{"formula": "La2Ni2In", "sg": "P4/mbm", "case": "(100) surface, 3.8 Å film", "xc": "DFT (PBEsol)", "surface energy [J/m2]": 1.10}